Compound & Space group & Method & Theoretical electronic band gap [eV] \\
\hline
TiWTc2 & Fm-3m & r2SCAN meta-GGA & 0.0 \\
double perovskite InBa$_2$SbO$_6$ & - & HSE06 hybrid DFT & 2.7 \\
Ba4ZrO6 & R-3c & r2SCAN meta-GGA & 3.6 \\
Ge$_2$TeI$_2$ & No. 166 & HSE06 hybrid DFT & 1.7 \\